DFT results

With SOGGA, we obtain for cubic Ir<sub>12</sub>V<sub>3</sub>Sc (Im-3m) a mean atomic volume of 13.8 Å^3/atom.
Calculations on tetragonal Zn<sub>4</sub>VTi (P4/mmm) with MACE-MPA-0 (machine-learned potential) yield a mean atomic volume of 14.4 Å^3/atom.
With PET-OMat-S (machine-learned potential), we obtain for Sc2Ag2HfZrS8 (C2/m) a mean atomic volume of 22.2 Å^3/atom.
With DFT-r2SCAN, we obtain for CrFePd5Pt (Amm2) a mean atomic volume of 14.6 Å^3/atom.